First-principles data

When Yb4Sb2O [I4/mmm, No. 139] is calculated with hybrid DFT (HSE06) (remark: 4f levels left out), the calculated smallest direct gap is 1.490 eV and the median energy of the optical transitions is 4.477 eV.
When TiSb3P [Pm, No. 6] (+2% [010] uniaxial strain) is calculated with hybrid DFT (HSE06), the calculated band gap is 0.00 eV.
We ran DFT (PBEsol) on manganese distannide [P4/mmm, No. 123] (remark: not the ground state) and found that its density of states within about 0.2 eV of the Fermi level is 0.696 states/eV per atom, its mean Fermi velocity is 5.086 10⁵ m/s, its spin polarisation near the Fermi level is -8.91 %, its shear modulus (Hill average) is 24.76 GPa, its Young's modulus (Hill average) is 65.41 GPa and its elastic constant C11 is 104.8 GPa.
When C18H8S4 [P21/c, No. 14] is calculated with DFT (LDA), the hole mass (harmonic mean over directions) is 1.574 m_e.